crystal & case & method & remark & result \\
\hline
gaseous SnH2(NMe2) & name: (dimethylamido)dihydridotin & ωB97M-V//ωB97X-D3(BJ) & not checked against measurements; spin-contaminated & vertical ionization energy 7.36 eV \\
gaseous LuMe3 & name: trimethyllutetium & B2GP-PLYP-D3(BJ)//ωB97X-D3(BJ) & not checked against measurements & vertical ionization energy 8.43 eV; adiabatic ionization energy 7.89 eV; vertical electron affinity 0.59 eV; adiabatic electron affinity 0.79 eV; anion vertical detachment energy 0.83 eV \\
gaseous Al(OMe) & name: methoxoaluminium & PBE0-D3(BJ)//ωB97X-D3(BJ) & not checked against measurements & vertical ionization energy 8.79 eV; adiabatic ionization energy 8.68 eV \\
gaseous GaMe(OH2) & name: aqua(methyl)gallium & B2GP-PLYP-D3(BJ)//ωB97X-D3(BJ) & not checked against measurements & vertical ionization energy 7.24 eV; adiabatic ionization energy 6.91 eV \\
gaseous Zn(allyl) & name: (allyl)zinc & B2GP-PLYP-D3(BJ)//ωB97X-D3(BJ) & not checked against measurements & vertical ionization energy 6.96 eV; adiabatic ionization energy 6.89 eV; vertical electron affinity 0.99 eV; adiabatic electron affinity 1.16 eV; anion vertical detachment energy 1.24 eV \\
gaseous SiF(SH) & name: fluoro(sulfanyl)silicon & r²SCAN-D4//ωB97X-D3(BJ) & not checked against measurements & vertical ionization energy 9.43 eV; adiabatic ionization energy 9.14 eV; vertical electron affinity 0.45 eV; adiabatic electron affinity 0.77 eV; anion vertical detachment energy 1.32 eV \\
gaseous LaCl2(OMe) & name: dichloro(methoxo)lanthanum & CCSD(T)//ωB97X-D3(BJ) & not checked against measurements & vertical ionization energy 10.39 eV; adiabatic ionization energy 9.55 eV; vertical electron affinity 0.98 eV; adiabatic electron affinity 1.07 eV; anion vertical detachment energy 1.20 eV \\
gaseous Zn(MeCp)2 & name: bis(methylcyclopentadienyl)zinc & r²SCAN-D4//ωB97X-D3(BJ) & not checked against measurements & vertical ionization energy 7.12 eV; adiabatic ionization energy 6.92 eV; adiabatic electron affinity (the anion is rearranged) 0.55 eV; anion vertical detachment energy (the anion is rearranged) 1.86 eV \\
gaseous LaCp & name: (cyclopentadienyl)lanthanum & PBE0-D3(BJ)//ωB97X-D3(BJ) & not checked against measurements; a ground state's spin is unsure; not a one-electron transition, so may not be a spectrum's first strong band & vertical ionization energy 4.88 eV \\
gaseous SiFClI2 & name: chlorofluorodiiodosilane & CCSD(T)//ωB97X-D3(BJ) & - & vertical ionization energy 9.87 eV; adiabatic ionization energy 9.65 eV \\
gaseous NH2 & name: amino radical & PBE0-D3(BJ)//ωB97X-D3(BJ) & not checked against measurements & vertical ionization energy 12.02 eV; vertical electron affinity 0.53 eV; adiabatic electron affinity 0.54 eV; anion vertical detachment energy 0.53 eV \\
gaseous SbO & name: antimony monoxide & ωB97M-V//ωB97X-D3(BJ) & not checked against measurements & vertical ionization energy 8.18 eV; adiabatic ionization energy 8.13 eV; vertical electron affinity 1.43 eV; adiabatic electron affinity 1.52 eV; anion vertical detachment energy 1.58 eV \\
gaseous nBuOH & name: 1-butanol & B2GP-PLYP-D3(BJ)//ωB97X-D3(BJ) & - & vertical ionization energy 10.59 eV \\
gaseous SiMe3(NHtBu) & name: (tert-butylamino)trimethylsilane & PBE0-D3(BJ)//ωB97X-D3(BJ) & not checked against measurements & vertical ionization energy 8.05 eV; adiabatic ionization energy 7.64 eV \\
gaseous Ti(NEtMe) & name: (ethylmethylamido)titanium & PBE0-D3(BJ)//ωB97X-D3(BJ) & not checked against measurements; a ground state's spin is unsure & vertical ionization energy 5.94 eV; adiabatic ionization energy (the cation is rearranged) 5.64 eV; vertical electron affinity 0.45 eV; adiabatic electron affinity 0.55 eV \\
gaseous CFCl2Br & name: bromodichlorofluoromethane & PBE0-D3(BJ)//ωB97X-D3(BJ) & - & vertical ionization energy 10.79 eV \\
gaseous PbF4 & name: lead tetrafluoride & r²SCAN-D4//ωB97X-D3(BJ) & not checked against measurements & vertical ionization energy 13.76 eV; adiabatic ionization energy 13.12 eV; vertical electron affinity 3.20 eV; adiabatic electron affinity 4.11 eV; anion vertical detachment energy 4.64 eV \\
gaseous GeMeF2 & name: difluoro(methyl)germanium & CCSD(T)//ωB97X-D3(BJ) & not checked against measurements & vertical ionization energy 9.45 eV; adiabatic ionization energy 8.23 eV; vertical electron affinity 1.88 eV; adiabatic electron affinity 2.51 eV; anion vertical detachment energy 3.03 eV \\
gaseous ClOF & name: fluorooxochlorine & ωB97M-V//ωB97X-D3(BJ) & not checked against measurements & vertical ionization energy 10.82 eV; adiabatic ionization energy 10.65 eV; vertical electron affinity 0.47 eV; adiabatic electron affinity 2.98 eV; anion vertical detachment energy 4.43 eV \\
gaseous BCl2(O2CH) & name: dichloro(formato)borane & PBE0-D3(BJ)//ωB97X-D3(BJ) & not checked against measurements & vertical ionization energy 11.14 eV; adiabatic ionization energy 10.34 eV; adiabatic electron affinity 0.90 eV; anion vertical detachment energy 2.74 eV \\
gaseous InH3(PMe3) & name: trihydrido(trimethylphosphine)indium & r²SCAN-D4//ωB97X-D3(BJ) & not checked against measurements & vertical ionization energy 8.80 eV; adiabatic ionization energy (the cation is in loosely held pieces) 6.76 eV \\
gaseous Si(nBu)F3 & name: butyltrifluorosilane & B2GP-PLYP-D3(BJ)//ωB97X-D3(BJ) & not checked against measurements & vertical ionization energy 11.33 eV; adiabatic ionization energy 10.25 eV \\
gaseous EtCHO & name: propanal & PBE0-D3(BJ)//ωB97X-D3(BJ) & - & vertical ionization energy 9.86 eV; adiabatic ionization energy 9.71 eV \\
gaseous Co(EtCp)2 & name: bis(ethylcyclopentadienyl)cobalt & B2GP-PLYP-D3(BJ)//ωB97X-D3(BJ) & the double hybrid and the other functionals disagree & vertical ionization energy 4.43 eV \\
gaseous CF2BrI & name: bromodifluoroiodomethane & PBE0-D3(BJ)//ωB97X-D3(BJ) & - & vertical ionization energy 9.90 eV; adiabatic ionization energy 9.73 eV \\
gaseous SeMe(SiH3) & name: methyl(silyl)selenium & B2GP-PLYP-D3(BJ)//ωB97X-D3(BJ) & not checked against measurements & vertical ionization energy 8.73 eV; adiabatic ionization energy 8.48 eV; adiabatic electron affinity (the anion is in loosely held pieces) 0.03 eV; anion vertical detachment energy (the anion is in loosely held pieces) 2.69 eV \\
gaseous ScEtCl2 & name: dichloro(ethyl)scandium & PBE0-D3(BJ)//ωB97X-D3(BJ) & not checked against measurements & vertical ionization energy 9.22 eV; adiabatic ionization energy 8.34 eV; vertical electron affinity 0.74 eV; adiabatic electron affinity (the anion is rearranged) 1.18 eV; anion vertical detachment energy (the anion is rearranged) 1.59 eV \\
gaseous InCl2(PH3) & name: dichloro(phosphine)indium & ωB97M-V//ωB97X-D3(BJ) & not checked against measurements & vertical ionization energy 8.11 eV; adiabatic ionization energy 6.99 eV; vertical electron affinity 2.09 eV; adiabatic electron affinity 3.04 eV; anion vertical detachment energy 3.70 eV \\
gaseous Zn(NMe2) & name: (dimethylamido)zinc & B2GP-PLYP-D3(BJ)//ωB97X-D3(BJ) & not checked against measurements & vertical ionization energy 7.51 eV; adiabatic ionization energy 7.25 eV; vertical electron affinity 1.15 eV; adiabatic electron affinity 1.35 eV; anion vertical detachment energy 1.55 eV \\
gaseous IrO4 & name: iridium tetroxide & CCSD(T)//ωB97X-D3(BJ) & not checked against measurements; a large triples correction & vertical ionization energy 9.61 eV; adiabatic ionization energy 9.75 eV; vertical electron affinity 2.73 eV; anion vertical detachment energy 3.14 eV \\
gaseous Ta(SiMe3)F4 & name: tetrafluoro(trimethylsilyl)tantalum & PBE0-D3(BJ)//ωB97X-D3(BJ) & not checked against measurements & vertical ionization energy 9.39 eV; adiabatic ionization energy (the cation is rearranged) 7.64 eV; vertical electron affinity 0.54 eV; adiabatic electron affinity 1.16 eV; anion vertical detachment energy 1.99 eV \\
gaseous SeI & name: selenium monoiodide & PBE0-D3(BJ)//ωB97X-D3(BJ) & not checked against measurements & vertical ionization energy 8.76 eV; adiabatic ionization energy 8.74 eV; adiabatic electron affinity 2.37 eV \\